Formula & Symmetry & Theory & Calculated band gap [eV] \\
\hline
WLu$_{6}$O$_{12}$ & R$\bar{3}$, no. 148 & DD-r2SCANH with spin-orbit coupling & 5.03 \\
K2Ti12O25 & P1 & DFT-HSE06 & 4.48 \\